a shorted capacitor of polar (Pca21) HfO2 (001) between N-ended TaN(111) electrodes, 8 cation planes thick, rock-salt TaN strained to fit the film, abrupt single-domain model, polarization counted from cubic fluorite, at the interface that the polarization points toward by r²SCAN+rVV10 (remark: not checked against measurements; an electrode reconstructed; the film reconstructed here) -> areal density of Hf(film)–Ta(electrode) contacts 25.5 per nm², shortest contact distance between film Hf and electrode Ta atoms 2.88 Å, average length of interfacial contacts between Hf atoms of the film and Ta atoms of the electrode 3.48 Å
a shorted capacitor of polar (Pca21) Hf0.5Zr0.5O2 (001) between TaN(110) electrodes, 8 cation planes thick, ordered alloy, rock-salt TaN strained to fit the film, abrupt single-domain model, polarization counted from cubic fluorite, at the interface that the polarization points toward by r²SCAN+rVV10 (remark: not checked against measurements; the film reconstructed here) -> areal density of Hf(film)–Ta(electrode) contacts 13.9 per nm², shortest contact distance between film Hf and electrode Ta atoms 2.88 Å, average length of interfacial contacts between Hf atoms of the film and Ta atoms of the electrode 3.47 Å